Computed values

According to r²SCAN+rVV10, a free-standing (110) slab of tetragonal (P42/nmc) ZrO$_2$ with 6 cation layers (indexing cell 3.6 × 3.6 × 5.2 Å, biaxial strain: +3%, adsorbates: none, symmetry: constrained) (remark: not checked against measurements; keeps its phase only while its symmetry is held) has a surface energy (mean of both faces, relative to the equally strained crystal) of 2.31 J/m², an energy relative to the bulk monoclinic (P21/c) phase without strain of 806.3 meV per cation, an energy above the lowest structure found for this film of 242 meV per cation and a magnitude of the difference between its faces' vacuum levels of 0.00 eV.
According to r²SCAN-D4//ωB97X-D3(BJ), gaseous RuCp(CO) (name: carbonyl(cyclopentadienyl)ruthenium) (remark: not checked against measurements) has a vertical ionization energy of 6.69 eV, an adiabatic ionization energy of 6.59 eV, a vertical electron affinity of 1.05 eV, an adiabatic electron affinity of 1.34 eV and an anion vertical detachment energy of 1.49 eV.
At the r²SCAN+rVV10 level, a Si atom (in CH3Cl2Si; bonded to C and 2 Cl, and to Si of the surface) of reacted SiMeCl3 (split into CH3Cl2Si (on Ni and Si) and Cl (on Si)) on bare, unpassivated NiSi(010) (space group No. 62, Pnma setting, b shortest) (surface concentration Γ = 0.89 nm⁻²) (remark: the thin slab distorts; the surface is metastable, as it has a lower form; other products may be lower) shows a bond length Si-C of 1.85 Å, a shortest bond length Si-Cl of 2.06 Å, a longest bond length Si-Cl of 2.15 Å, a bond length Si-Si (to the surface) of 2.32 Å and a height above the adsorbate-free surface's top heavy atom of 2.4 Å.
According to DD-PBE0 on HSE06 geometries, Sn on Hf's site next to a vacancy of O in monoclinic HfO2 [P21/c] (charge -1, spin 1/2, on the O site with 3 Hf at a mean 2.08 Å, about C1 symmetry, nucleus: Hf with 6 O at 2.03 to 2.24 Å, 3.0 Å from the atom with the most spin) (remark: the isotropic part lacks core polarization) has an isotropic ¹⁷⁷Hf hyperfine coupling a of 51.9 MHz and an axial ¹⁷⁷Hf hyperfine coupling b (A∥ = a + 2b) of 7.80 MHz.
At the B3LYP-D4/C-PCM level, F⁻-induced Si–N bond scission in SiF$_3$-NHSiH$_3$ (a cluster representing silicon nitride) in water (no further explicit waters, etchant at 1 mol/L, associative path) (remark: this method missed its lab check; rough, as its top isn't a saddle; with so few waters the separated reactants lie too high, so the etchant seems too reactive; ωB97M-V's Si-N barriers are far below those from measured etch rates) shows a Gibbs energy rise at 25 °C (between the two points that set ωB97M-V's barrier) of 242.4 kJ/mol.
According to DFT (r2SCAN), the (32$\bar{5}$4) twin boundary of hexagonal close-packed Ru (remark: not checked against measurements) has a work of separation of 4.80 J/m².
At the DFT (r2SCAN) level, an H atom (of a hydroxyl; nearest O at 1.011 and 1.57 Å; its O has Zn at 2.01 Å (which has 4 O), Zn at 2.12 Å (4 O), In at 2.14 Å (5 O)) at interstitial H (charge +1; as a hydroxyl; nearest metals Zn at 2.3 Å, Zn at 2.4 Å, Zn at 2.4 Å, In at 2.5 Å and Zn at 2.6 Å) in amorphous In-Ga-Zn oxide (In:Ga:Zn = 1:1:4) (remark: such values missed their lab check, which had only other elements; a learned potential made the glass; includes a lasting rearrangement of the glass) shows a quadrupole coupling C_Q of ²H of 0.165 MHz and a field-gradient asymmetry η of 0.06.
At the rev-vdW-DF2 level, the reaction TiI4* + SiI3* → TiI3* + SiI4* on Si-terminated C49-TiSi2(021) (axes a < c < b) (remark: close to its periodic image, so may depend on the cell's size; further bonds break past the saddle) shows a Ti-I distance in the transition state (breaking bond) of 3.04 Å, a I-Si distance in the transition state (forming bond) of 3.75 Å, a magnitude of the transition state's imaginary frequency (rigid slab) of 14 cm-1, a net Bader charge on the adsorbate in the transition state of -0.73 e and a zero-point correction to the forward barrier of 0.00 eV.
At the ωB97M-V//ωB97X-D3(BJ) level, the gas-phase protolysis Mo(CH2CHCH2)Cp(CO)2 + HCOOH → Mo(CH2CHCH2)(HCOO)(CO)2 + CpH (remark: this method missed its lab check on activation energies; part of the path wasn't followed, so the barrier may be higher) shows an activation enthalpy at 298 K (from separated reactants, singlet path) of 150.9 kJ/mol.
At the rev-vdW-DF2 level, the reaction hfac* + CH3OH* → Hhfac* + CH3O* on Rh(211) (Hhfac: hexafluoroacetylacetone (enol), hfac: hexafluoroacetylacetonate) (remark: this method missed its lab check) shows an activation barrier from the separately adsorbed reactants of 0.34 eV.
According to r²SCAN (VASP), He interstitial at the (111) intrinsic stacking fault in As1 Ga1 [F$\bar{4}$3m, No. 216] (net charge 0 e) (remark: not checked against measurements) has a segregation energy (on the lowest site in the fault, negative if bound) of -0.189 eV.
According to r²SCAN+rVV10//rev-vdW-DF2, the reaction CH3C(CH)CH2* + O* → CH3C(CH)CH* + OH* on Mo(110) (remark: the same calculation in rev-vdW-DF2 missed its lab check) has an activation barrier from the separately adsorbed reactants of 1.34 eV.
According to rev-vdW-DF2, the band of the Ge-H stretch of GeH bonded to Ge and two Si (one mode per cell) at the reacting site after the step AsH3(g) → AsH2* + H* (at the two atoms of one dimer (bare Ge and bare Ge)) on otherwise H-terminated Si(001)-2×1 (cell covering 2.4 square nanometres) (remark: not checked against measurements; the product may have lower forms) has an infrared intensity (per cell, field normal to the surface) of 21 km/mol.
At the r²SCAN-D4//ωB97X-D3(BJ) level, dissociative electron ionisation of an isolated ZnBrI molecule into ZnI⁺, atomic bromine and 2 outgoing electrons (remark: not checked against measurements) shows a thermochemical threshold energy at 0 K of 12.29 eV.
At the DFT (r2SCAN) level, O migration by the interstitial mechanism in Mo3Al [Pm-3n] (at the highest saddle for diffusion in three dimensions, O next to 4 Mo and 1 Al) shows a vibrational energy ħω of O in the fixed host (lower of two modes across the path) of 60 meV and a vibrational energy ħω of O in the fixed host (higher of two modes across the path) of 98 meV.
At the optB88-vdW//r²SCAN+rVV10 level, the reaction OH* + aniline → NHPh* + H2O on amorphous TiO$_2$ surface with an OH density of 4.1 nm⁻² (cell footprint 1.46 nm²) (remark: not checked against measurements; one patch of a glass that a learned potential made) shows a reaction energy (from the separated reactants to the adsorbed products) of -0.86 eV, a reaction energy (from the separated reactants to the separated products) of -0.09 eV and a desorption energy of the gaseous product of 0.77 eV.